Computed values

AuZn (Pmma)
functional: PET-MAD-S 1.6 (machine-learned potential)
remark: doubtful
highest Γ-point phonon frequency of the simulation cell: 170.5 cm⁻¹

PbSi5C2 (Amm2)
functional: GFN1-xTB (tight binding)
lowest Γ-point phonon frequency excluding acoustic modes (imaginary reported as negative): 80.42 cm⁻¹

Ge7Si3 (R3m)
functional: Tersoff (force field)
G_H: 56.82 GPa
Young's modulus (Voigt–Reuss–Hill average): 138.4 GPa
elastic modulus C11: 165.2 GPa
elastic modulus C12: 44.44 GPa
elastic modulus C13: 36.29 GPa
elastic modulus C33: 172.5 GPa

barium trisulfide (BaS3) (Aea2), under uniaxial strain of -1.2% in the [010] direction
functional: PBEsol
lowest Γ-point phonon frequency excluding acoustic modes (imaginary reported as negative): 45.74 cm⁻¹

W2RuNi (P4/mmm)
functional: BEEF-vdW
density of electronic states g(E) within roughly 0.2 eV on either side of the Fermi level: 0.590 states/eV per atom
⟨v_F⟩: 4.886 10⁵ m/s

YLuTa2O8 (C2)
functional: SCAN
remark: doubtful: it includes the strain energy of another functional's geometry
ΔE_mix vs. C2/c YTaO4 and C2/c LuTaO4: 1.198 meV per atom

Sn3Ge3Si4 (R3m)
functional: LDA+SOC
density of electronic states g(E) within roughly 0.2 eV on either side of the Fermi level: 0.068 states/eV per atom

RbIF6 (R-3m)
functional: LDA
remark: doubtful: it includes the strain energy of another functional's geometry
E_f: -2.23 eV per atom

AlPSnS (P3m1)
functional: HSE06+D3
theoretical smallest direct gap: 1.822 eV

GaAlP2 (R-3m), (0001) plane strained biaxially by +2%
functional: PET-OMAD-S (machine-learned potential)
lowest Γ-point phonon frequency excluding acoustic modes (imaginary reported as negative): 54.04 cm⁻¹

Y2ZnSi2 (Immm)
functional: r2SCAN+D3(BJ)-ATM
E_f: -0.71 eV per atom

Ag4Cl3Br (I-42m)
functional: r2SCAN+D3(BJ)
remark: without LO-TO splitting
maximum zone-center phonon frequency (no LO-TO splitting): 204 cm⁻¹

SrPb3S4 (Pm-3m)
functional: LDA (VWN)
theoretical bandgap energy: 0.29 eV

Mg3Al (Fm-3m)
functional: HSE06
theoretical bandgap energy: 0.00 eV

HgSiS (Pmn21)
functional: LDA
E_f: -0.14 eV per atom

Ba3SrNi4Si4 (I4mm)
functional: PBEsol
cell volume per atom: 24.8 Å^3/atom